Calculated properties

With r2SCAN+rVV10 with HSE06 band edges, we obtain for antisite barium on the tin sublattice in SnBaS₃ (Pnma) (remark: further charges may be stable) an emission width at 300 K (hole capture at charge -2) of 0.31 eV.
With HSE06, we obtain for an oxygen divacancy (Vac_O–Vac_O) in alpha-quartz silica (remark: v_O–v_O(+2) may not be converged) a net spin moment (charge +2) of 0 μB.
Calculations on a (116)-oriented surface of In₂AgAsTe₂ (I4̄m2) (terminated by In2AgAsTe2 over In2AgAsTe2, from the bulk band edges) with r2SCAN+rVV10 yield an electron affinity of 4.90 eV.
With r2SCAN, we obtain for a (110)-oriented surface of Pd₃CaO₄ (Pm3̄n) (terminated by half a layer of CaO₂ over Pd) an outer atoms move out from slab middle (Ca) of -0.13 Å and an outer atoms move out from slab middle (O) of -0.08 Å.
With r2SCAN with HSE06 band edges, we obtain for fluorine substituting for oxygen in MgCa₃O₄ (Cmmm) (4i position, fractional coordinates 0, 0.26, 0) (remark: further charges may be stable) a unpaired electrons (charge +1) of 0.00 and a unpaired electrons (charge 0) of 1.
With r2SCAN, we obtain for the (110) surface of zinc-blende MnSe (F-43m) (ending in MnSe over MnSe) an outer atoms move out from slab middle (Mn) of -0.55 Å and an outer atoms move out from slab middle (Se) of 0.15 Å.
With r2SCAN with HSE06 band edges, we obtain for an oxygen vacancy defect in delafossite silver aluminate (R3̄m) (in equilibrium with the host's decomposition products) (remark: further charges may be stable) a formation energy with Fermi level at valence band top (charge +2) of 1.31 eV, a formation energy with Fermi level at valence band top (charge +1) of 2.40 eV and a formation energy with Fermi level at valence band top (charge 0) of 4.03 eV.
Calculations on a dilute As solute in NiPt3Si4 (P21/m) with r2SCAN (remark: it replaces Si) yield a heat of solution at saturation of 0.78 eV and a change of volume of 3.8 Å³ per solute atom.
Calculations on copper substituting for zinc in 8H-zinc sulfide (P6₃mc) (2b site (1/3, 2/3, 0.12), under the growth conditions most favorable for the defect) with r2SCAN with HSE06 band edges yield a formation energy with Fermi level at valence band top (charge +3) of 1.20 eV, a formation energy with Fermi level at valence band top (charge +1) of 0.23 eV, a formation energy with Fermi level at valence band top (charge 0) of 0.55 eV and a formation energy with Fermi level at valence band top (charge -1) of 1.75 eV.
With r2SCAN+U, we obtain for Ni5O4(AsO4)2 (C2) an energy above hull of 96 meV/atom and a density of 5.22 g/cm³.
With CCSD(T) embedded in RPA+, we obtain for interstitial nitrogen (Nᵢ) diffusion in hexagonal lanthanum oxide (charge state +3) (remark: this method missed its lab check) a migration barrier (within the (0 0 1) plane) of 0.46 eV.
Calculations on a dilute Se solute in Mn3Al10 (P63/mmc) with r2SCAN (remark: it replaces Al; with a chemical potential of -0.1 eV for the replaced atom) yield a heat of solution from its element of 0.71 eV.
With r2SCAN, we obtain for a (112̄0)-oriented surface of Co₃Mn₄ (R3̄) (terminated by MnCo over 2 Mn) a work function of 4.21 eV.
With r2SCAN+rVV10, we obtain for a (001)-oriented surface of In₄HgTe₂Se (P2/m) (terminated by HgTe over 2 In) a work function of 4.53 eV.
With r2SCAN, we obtain for a (010)-oriented surface of Zn₆Ba₃Si₄TeO₂₀ (C2/m) (terminated by half a layer of O over Si₂O₄ and, on the other side, terminated by half a layer of O over Ba₃TeO₄) a mean surface energy of 1.30 J/m², an empty surface states below conduction bottom of 0.49 eV and a mean tensile surface stress averaged over directions of 0.5 N/m.
Calculations on lithium substituting for magnesium in ordered Mg₀.₅Zn₀.₅Te (P4̄m2) with r2SCAN+rVV10 with HSE06 band edges (remark: further charges may be stable) yield a unpaired electrons (charge 0) of 1 and a unpaired electrons (charge -1) of 0.00.
Calculations on F on O's site in SrCuSbOSe2 (P21/m) with r2SCAN with HSE06 band edges yield a zero phonon line (hole capture at charge 0) of 1.16 eV, a relaxation energy (hole capture at charge 0) of 0.39 eV, a mean phonon energy (hole capture at charge 0) of 16 meV, a lower bound on the Huang Rhys factor (hole capture at charge 0) of 24.0, a classical barrier to nonradiative capture (hole capture at charge 0) of 0.38 eV and an emission peak if radiative (hole capture at charge 0) of 0.77 eV.
With r2SCAN, we obtain for a (110)-oriented surface of L12 Ru₃Nb (Pm3̄m) (terminated by 2 Ru over NbRu) a work function of 4.33 eV.
With r2SCAN, we obtain for a (101̄0)-oriented surface of SnNi₃ (P6₃/mmc) (terminated by NiSn over 2 Ni) a tensile surface stress averaged over directions of 2.8 N/m.
Calculations on a (001)-oriented surface of Au₂BaSe₂ (I4₁/amd) (terminated by Se over half a layer of Ba and 2 Au) with r2SCAN+rVV10 yield a filled surface states above valence top of 0.17 eV and a tensile surface stress averaged over directions of 0.4 N/m.
With r2SCAN, we obtain for a (201̄)-oriented surface of Ag₃P₁₁ (Cm) (terminated by Ag over P, from the bulk band edges) an electron affinity of 4.04 eV.
With r2SCAN, we obtain for a (100)-oriented surface of Ta₁₂O₂₉ (C2/m) (terminated by half a layer of O over Ta, O (out of TaO), half a layer of O, Ta (out of TaO), O, O, half a layer of O and Ta) a tensile surface stress averaged over directions of 6.3 N/m.
With r2SCAN, we obtain for the (010) surface of Co5Ga (C2/m) (ending in 2 Co over 2 Co) a work function of 4.54 eV.
With r2SCAN, we obtain for a self-trapped hole in SnBiSbO₆ (P3̄1c) (remark: no self-trapped carrier was found) a trapping energy of 0.00 eV.
Calculations on a (102)-oriented surface of ordered CdTe₀.₅Se₀.₅ (I4̄2d) (terminated by Cd over Cd₂Te₂Se₂, from the bulk band edges) with r2SCAN+rVV10 yield an electron affinity of 4.68 eV.
With HSE06, we obtain for the (010) surface of BaCoN3 (C2/m) (ending in BaCoN3 over BaCoN3, from the bulk band edges) an electron affinity of 1.18 eV.
Calculations on Sr vacancy in SrCa5O6 (C2/m) with r2SCAN with HSE06 band edges yield a zero phonon line (electron capture at charge -1) of 3.81 eV, a relaxation energy (electron capture at charge -1) of 0.91 eV, a mean phonon energy (electron capture at charge -1) of 50 meV, a lower bound on the Huang Rhys factor (electron capture at charge -1) of 18.3, a classical barrier to nonradiative capture (electron capture at charge -1) of 2.30 eV and an emission peak if radiative (electron capture at charge -1) of 2.90 eV.
With r2SCAN, we obtain for a (101)-oriented surface of MnP-type ruthenium monophosphide (terminated by P over P and Ru) a surface energy of 1.49 J/m².
With HSE06, we obtain for a random alloy of AgInₓGa₁₋ₓSe₂ (x = 0.375) (I4̄2d) a calculated band gap with spin-orbit coupling of 1.18 eV and a calculated gap bowing of 0.12 eV.
With r2SCAN+rVV10 with HSE06 band edges, we obtain for antisite mercury on the cadmium sublattice in ordered Mg₀.₅Hg₀.₂₅Cd₀.₂₅Se (I4̄2m) (growth conditions giving the lowest defect formation energy) a formation energy with Fermi level at valence band top (charge +2) of 0.11 eV and a formation energy with Fermi level at valence band top (charge 0) of 0.08 eV.
Calculations on antisite tin on the zinc sublattice in zinc orthostannate (Cmmm) (growth conditions giving the lowest defect formation energy) with r2SCAN with HSE06 band edges (remark: further charges may be stable) yield a formation energy with Fermi level at valence band top (charge +2) of -3.53 eV, a formation energy with Fermi level at valence band top (charge +1) of -1.09 eV and a formation energy with Fermi level at valence band top (charge 0) of 1.38 eV.
With r2SCAN, we obtain for a (101)-oriented surface of CoMnLaSi₂ (I4̄m2) (terminated by Si over Mn) a work function of 4.67 eV.